Within HSE, a (0001)-oriented surface of trigonal HgAs₂ (P3̄m1, No. 164) (top layer Hg, then As, from the bulk band edges) is found to have a CBM depth below vacuum of 4.3 eV.
A (100)-oriented surface of tetragonal barium trisulfide (BaS₃) (P4̄2₁m, No. 113) (top layer S, then BaS, from the bulk band edges) was studied in r²SCAN+rVV10, where its CBM depth below vacuum equals 3.8 eV.
Within HSE, a (010)-oriented surface of orthorhombic ordered Hg₀.₂₅Zn₀.₇₅S (Pmn2₁, No. 31) (top layer HgZnS, then S, from the bulk band edges) is found to have a CBM depth below vacuum of 4.1 eV.
Within r²SCAN, a (010)-oriented surface of orthorhombic thallium pentaphosphide (TlP₅) (Pmc2₁, No. 26) (top layer Tl, then P, from the bulk band edges) is found to have a CBM depth below vacuum of 3.4 eV.
Within HSE, a (110)-oriented surface of tetragonal barium cobalt vanadate (BaCo₂V₂O₈) (I4₁/acd, No. 142) (top layer a half layer of Ba₂Co₂, then 2 O, from the bulk band edges) is found to have a CBM depth below vacuum of 2.1 eV.
A (0001)-oriented surface of rhombohedral ordered GeTe₀.₅Se₀.₅ (R3̄m, No. 166) (top layer a half layer of Ge, then Te, from the bulk band edges) was studied in HSE, where its CBM depth below vacuum equals 3.8 eV.
A (111̄)-oriented surface of monoclinic TaS₄ (C2/c, No. 15) (top layer 3 S, then S, from the bulk band edges) was studied in r²SCAN+rVV10, where its CBM depth below vacuum equals 3.9 eV.
Within HSE, a (001)-oriented surface of tetragonal ordered InAs₀.₅P₀.₅ (P4̄m2, No. 115) (top layer a half layer of In, then P, from the bulk band edges) is found to have a CBM depth below vacuum of 4.2 eV.
Within HSE, a (010)-oriented surface of orthorhombic BaCaCuF₆ (Imma, No. 74) (top layer a half layer of F, then BaCaF₂, from the bulk band edges) is found to have a CBM depth below vacuum of 3.4 eV.
The (001) surface of AsSe2 (C2/m) (ending in Se over Se and As, from the bulk band edges) was studied in r²SCAN+rVV10, where its CBM depth below vacuum equals 4.4 eV.
A (001)-oriented surface of monoclinic vanadium pentoxide (V₂O₅) (C2/m, No. 12) (top layer O, then V, from the bulk band edges) was studied in r²SCAN+rVV10, where its CBM depth below vacuum equals 6.8 eV. When V2O5 (Pmmn) is measured, the electron affinity is 6.46 eV.
Within r²SCAN, a (010)-oriented surface of monoclinic Cu₂HgSiTeS₃ (Cm, No. 8) (top layer CuS, then HgSiTeS, from the bulk band edges) is found to have a CBM depth below vacuum of 4.9 eV.
Within HSE, a (010)-oriented surface of orthorhombic La₂CuScTe₅ (Cmc2₁, No. 36) (top layer Te, then ScTe, from the bulk band edges) is found to have a CBM depth below vacuum of 4.3 eV.
The (001) surface of Gd3RuO7 (Cmcm) (ending in half a plane of O over half a plane of GdRu, half a plane of O and Gd2O3, from the bulk band edges) was studied in r²SCAN, where its CBM depth below vacuum equals 4.3 eV.
A (101̄0)-oriented surface of 8H-zinc sulfide (top layer a half layer of Zn₂S₂, then Zn₃S₃, from the bulk band edges) was studied in r²SCAN, where its CBM depth below vacuum equals 3.9 eV. As measured, ZnS (cubic, F-43m) has an electron affinity of 3.9 eV (298 K).
Within HSE, the (102) surface of Cu2InAlS4 (I-4) (ending in Cu2InAlS3 over S, from the bulk band edges) is found to have a CBM depth below vacuum of 4.0 eV.
The (110) surface of Sr4SnSe5 (I4) (ending in half a plane of SnSe over SrSe, from the bulk band edges) was studied in HSE, where its CBM depth below vacuum equals 2.4 eV.
Within r²SCAN, a (011̄2)-oriented surface of skutterudite Rh₂Ge₃Se₃ (top layer 2 Ge, then 2 Se, from the bulk band edges) is found to have a CBM depth below vacuum of 4.1 eV.
Within HSE, a (112̄0)-oriented surface of hexagonal BaGeSi₃O₉ (P6̄c2, No. 188) (top layer a half layer of Si₂O₆, then Si, from the bulk band edges) is found to have a CBM depth below vacuum of 3.4 eV.
Within HSE, a (001)-oriented surface of orthorhombic RhPS (Pca2₁, No. 29) (top layer P, then Rh, from the bulk band edges) is found to have a CBM depth below vacuum of 4.5 eV.
Within r²SCAN, a (0001)-oriented surface of hexagonal KAs₄O₆(N₃) (P6/mmm, No. 191) (top layer a half layer of K, then 3 O, from the bulk band edges) is found to have a CBM depth below vacuum of 1.6 eV.
Within r²SCAN, a (001)-oriented surface of triclinic SrGa₂(P₂O₇)₂ (P1̄, No. 2) (top layer a half layer of SrGa, then O, from the bulk band edges) is found to have a CBM depth below vacuum of 0.5 eV.
Within r²SCAN, a (110)-oriented surface of luzonite-type In₀.₂₅Ga₀.₇₅N (top layer N, then 2 Ga, from the bulk band edges) is found to have a CBM depth below vacuum of 4.7 eV.
The (10-10) surface of CsAuF6 (R-3) (ending in F over half a plane of F and F, from the bulk band edges) was studied in r²SCAN, where its CBM depth below vacuum equals 6.3 eV.